Calculated properties

| Formula | Case | Theory | Remark | Result |
|---|---|---|---|---|
| hydrogenated amorphous silicon carbonitride (SiCN:H) with 39% H (modelled as Si36N22C28H54) | reaction Si-N + H2O → Si-OH + H-N of one molecule with one Si-N bond, at one 1.75 Å bond picked for a low transition state, with the attacked Si bonded to 1 H and 3 N, and the leaving N to 3 Si at angles of 113° and 122° to the bond, before the molecule comes | r²SCAN+rVV10 | the glass is a bond-switching model | QTAIM charge of the attacked Si center 2.98 e; q_Bader(leaving N) -2.31 e |
| porous OSG (SiCOH) with CH3/Si = 2/3 (Si₂₇C₁₈O₄₅H₅₄ cell) | reaction Si-CH3 + HF → Si-F + CH4 of one molecule with one Si-CH3 bond, at one 1.84 Å bond picked for a low transition state, with the attacked Si bonded to O at 1.62, O at 1.62, O at 1.63 and C at 1.84 Å, and the leaving C to H at 1.09, H at 1.10, H at 1.10 and Si at 1.84 Å at angles of 110°, 111° and 111° to the bond, at the transition state | r²SCAN+rVV10 | the glass is a bond-switching model | QTAIM charge of the attacked Si center 3.19 e; q_Bader(leaving C) -0.68 e; net atomic charge of the molecule's F from Bader analysis -0.80 e; q_Bader(transferred H) 0.40 e |